Simulation summary

Q: What does r²SCAN-D4//ωB97X-D3(BJ) give for the gas-phase dissociative electron attachment e⁻ + SbCl2(OiPr) → SbCl2 + OiPr⁻ (remark: not checked against measurements)?
A: The E_th (thermochemical, 0 K) is 1.36 eV.

Q: What does HSE06 ΔSCF on r²SCAN+rVV10 geometries give for a Ru atom (in C5H5O3Ru; bonded to 3 C, and to 2 O of the surface) of the adsorbed product of the step O-Ru(C5H5)* + O3 → O-Ru(C5H5O3)* (earlier: RuCp2 binds at O-H and loses Cp as CpH) on α-cristobalite SiO2(101) with 4.9 single silanols per nm² (coverage 0.61 per nm²) (remark: its lab check passed, but had no case like this; its calibration, in a metal, may not carry over; the product may have lower forms; about the mean of a spin-split line; less sure for a transition metal in a compound)?
A: The Ru 3d5/2 binding energy (referenced to the vacuum level of the adsorbate-free surface, calibrated to one measured line) is 287.25 eV.

Q: What does r²SCAN+rVV10 give for the reaction Pb* + F* + HBr(g) → PbBr* + HF(g) at a top Pb atom (originally bonded to 7 F) on β-phase PbF2(111) (1.35 nm² surface cell) (remark: not checked against measurements; may include a rearrangement of the surface)?
A: The ΔE of ligand uptake is -0.65 eV.

Task: estimate the rev-vdW-DF2//r²SCAN+rVV10 result for the reaction O-H* + Sn(tBu)(NMe2)3 → O-Sn(tBu)(NMe2)2* + HNMe2 (first ligand exchange) on hydroxylated bixbyite In2O3(111) (3.4 bridging OH nm⁻²) (1.78 nm² surface cell) (remark: not checked against measurements).
Answer: reactant adsorption energy (negative if bound) -1.28 eV, net reaction energy including product desorption, from separated reactants to separated products -0.86 eV, reaction energy ΔE, separated reactants → separated products, at the most favorable site found -1.63 eV, reaction energy from separated reactants to adsorbed products, before desorption -1.54 eV and energy cost of desorbing the gaseous product from the surface 0.68 eV

Q: What does HSE06 on r²SCAN geometries give for a Ga atom (bonded to 4 O; 2.55 Å from the defect) at interstitial H (charge -1; as H on metal; nearest metals Zn at 1.6 Å, In at 1.9 Å, Ga at 2.5 Å, Ga at 3.0 Å and Ga at 3.4 Å) in amorphous In-Ga-Zn oxide (In:Ga:Zn = 1:1:2) (remark: such values missed their lab check; a learned potential made the glass; usually not the lowest form at this charge; includes a lasting rearrangement of the glass)?
A: The nuclear quadrupole coupling constant C_Q of ⁷¹Ga is -13.7 MHz.

Task: estimate the detailed balance with unit sticking on RPBE//rev-vdW-DF2 result for CH3I adsorbed on Si-terminated HfSi(210) (axes b < c < a) (remark: the same calculation in rev-vdW-DF2 missed its lab check on binding energies).
Answer: base-10 logarithm of the desorption rate constant in s⁻¹ at 200 °C 11.5, base-10 logarithm of the desorption rate constant in s⁻¹ at 300 °C 12.1 and base-10 logarithm of the desorption rate constant in s⁻¹ at 400 °C 12.4

Q: What does DFT-PBEsol give for substitutional W on the Si site at the Si-terminated CoSi2(111)/Ru(0001) coincidence interface (Γ = 1/0.86 atoms/nm², 7:13 interface supercell, twisted by 5.2°, Ru lattice strained 2% and 2%) (remark: the same calculation in r2SCAN missed its lab check; an idealized interface, with no sites tried inside the Ru; the conductor would break within itself first)?
A: The effect of solute on work of separation, per solute atom, Rice-Wang (positive = cohesion-enhancing, negative = embrittling), Ru-side fracture surface carrying the solute is 2.73 eV.

Q: What does r²SCAN+rVV10//rev-vdW-DF2 give for the step MoO2I2* + H* → MoO2I* + HI* on Mo(321) with a preadsorbed H coverage of 10.8 nm⁻² (surface cell area 1.11 nm²) (remark: the same calculation in rev-vdW-DF2 missed its lab check on clean surfaces' barriers; the layer rearranges into a higher form than its reference, and a lower one may exist; the path's real top is probably higher; only an estimate, as no saddle converged; the clean surface's value is doubtful)?
A: The coverage-induced shift of the transition-state energy from its clean-surface value, both relative to the gas phase is 2.38 eV.

Q: What does RPBE//r²SCAN+rVV10 give for the etch reaction CuCl(s) + 2 PMe3(g) → CuCl(PMe3)2(g) of periodic bulk crystal of CuCl (space group F-43m) (remark: only r2SCAN+rVV10 has a lab check's verdict)?
A: The net reaction energy per atom removed is -1.18 eV.

Task: estimate the DFT-r2SCAN result for Ni-site Be in trinickel silicide (space group Pm-3m, No. 221) (rich limits from the elemental reference phases or the onset of spontaneous vacancy formation, neglecting secondary compound phases) (remark: not checked against measurements).
Answer: solution energy of Be under Ni-rich conditions, relative to bulk Be -0.28 eV and solution energy of Be under Si-rich conditions, relative to bulk Be -0.86 eV

Task: estimate the RPBE//rev-vdW-DF2 result for CH3C(CH2)CH2(ads) → CH3C(CH)CH2(ads) + H(ads) on Al/Cu-terminated η2-CuAl(001) in the b < c < a axis setting.
Answer: forward barrier E_a,fwd, referenced to the adsorbed reactant 1.36 eV

Task: estimate the DFT-r2SCAN result for In2O3 (cubic, Ia-3) with a substitutional Re content of 9.5×10²⁰/cm³ (3.12% of In lattice sites) (neutral dopants in a periodic supercell, site with 6 O neighbours, lattice fixed at the undoped host's r2SCAN values, site symmetry -3) (remark: not checked against measurements).
Answer: shift of the Fermi level relative to the conduction band edge due to spin-orbit coupling (rigid-band undoped host, same electron count) -0.001 eV